DFT results

ωB97M-V//ωB97X-D3(BJ) predicts that the gas-phase dissociation BCl(OEt) → B(OEt) + Cl (remark: not checked against measurements) has a bond dissociation energy (BDE) at 0 K of 3.04 eV.